Within BEEF-vdW, Al incorporated on the Hg sublattice in a sheet of HgI₂ (site fraction 1/8) (remark: doubtful) is found to have an E_vac − E_F of 5.0 eV.
The (100) surface of LaRhGa in P4/nmm (6.4 Å film) was studied in DFT-PBEsol, where its E_vac − E_F equals 3.2 eV.
Within DFT-HSE06, the (101̄0) face of Ba₂MgSn₆ in No. 164 (12.0 Å slab) is found to have an E_vac − E_F of 2.9 eV.
Within DFT-r2SCAN, the (100) face of Ga₂VZn in No. 119 (3.6 Å slab) (remark: doubtful: the cells may differ in a second way, such as a distortion that only some of them made, so their differences needn't come from the stated change) is found to have an E_vac − E_F of 4.3 eV.
The (001) face of AuZn₅ in No. 11 (11.3 Å slab) was studied in r²SCAN+SOC, where its E_vac − E_F equals 4.6 eV.
An ultrathin sheet of Mo₂S₃Se₃Ta in No. 8 (number of layers: 2) was studied in r²SCAN+D3(BJ) (remark: doubtful), where its E_vac − E_F equals 5.7 eV.
The (110) face of FeMn₂Ni₂Pd in No. 99 (5.8 Å slab) was studied in DFT-r2SCAN, where its E_vac − E_F equals 4.5 eV.
The (11-20) surface of Nb3CrAl2C2 in P3m1 (4.6 Å film) was studied in DFT-PBEsol, where its E_vac − E_F equals 3.8 eV.
Within DFT-r2SCAN, the (100) face of IrPd₂Zn₅ in No. 139 (9.7 Å slab) is found to have an E_vac − E_F of 4.7 eV.
Within DFT-HSE06, the (112̄0) face of AsAuSn in No. 156 (3.9 Å slab) is found to have an E_vac − E_F of 4.7 eV.
Within DFT-PBEsol, a (100)-cut slab of Al₂Ba₃Sn₂ (approximately 11 Å thick) is found to have an E_vac − E_F of 3.2 eV.
The (101) face of Ir₃Si in No. 140 (8.7 Å slab) was studied in r²SCAN+SOC, where its E_vac − E_F equals 5.1 eV.
Within DFT-HSE06, the (100) face of Pt₇V in No. 139 (7.8 Å slab) (remark: doubtful) is found to have an E_vac − E_F of 5.3 eV.
The (010) face of B₂CoNb in No. 62 (4.7 Å slab) was studied in DFT-r2SCAN, where its E_vac − E_F equals 4.5 eV.
The (110) face of Cr₅V₄ in No. 139 (6.1 Å slab) was studied in r²SCAN+rVV10, where its E_vac − E_F equals 5.0 eV.
Within SOGGA, the (101̄0) face of Pb₂S₃SeSn₂ in No. 166 (6.0 Å slab) is found to have an E_vac − E_F of 4.3 eV.